At the HSE06 (partly with r2SCAN force constants) + T-matrix level, carbon vacancies in 4H-SiC (4H phase, carbon k position, net charge +2 on the defect) (remark: not checked against measurements; the defect's scattering is probably a little low; a weak resonance can come from the cell's size; from a small supercell, whose images affect the defect strongly; a lower structure may have been missed; this charge state may not be the stable one) shows a phonon-scattering resonance frequency f_res of 4.8 THz.